Calculated properties

gaseous Fe(acac)3 (name: tris(acetylacetonato)iron) was studied in ωB97X-D3(BJ), where its Hirshfeld charge on the Fe atom equals 0.58 e, its least positive Hirshfeld charge on one acetylacetonato ligand equals -0.20 e, its most positive Hirshfeld charge on one acetylacetonato ligand equals -0.18 e, its Hirshfeld spin population on the Fe atom equals 4.25, its lowest Hirshfeld spin population on one acetylacetonato ligand equals 0.25 and its highest Hirshfeld spin population on one acetylacetonato ligand equals 0.26.